{"compound": "Cu", "space_group": "Fm-3m, cubic", "system": "ordered substitutional alloy with Be occupying 1/16 of the Cu sites, neutral Im-3m Cu15Be cell, [110] uniaxial tensile loading, all other stresses relaxed to zero", "method": "DFT-PBEsol", "remark": "not checked against measurements; earlier instabilities weren't tested", "theoretical tensile strength, taken at the first true-stress peak [GPa]": 4.91, "engineering tensile strain at peak stress [%]": 6.2, "Δσ_ideal/σ_ideal(pure host) [%]": -13.5}
{"compound": "cubic Ru", "space_group": "Fm-3m, cubic", "system": "stretched along [100] with all other stress components relaxed to a constant 8 GPa hydrostatic pressure, stress and strain in excess of their hydrostatic values", "method": "DFT-PBEsol", "remark": "not checked against measurements; in r2SCAN an instability sets in before the peak", "theoretical tensile strength, taken at the first true-stress peak [GPa]": 56.9, "engineering tensile strain at peak stress [%]": 27.5}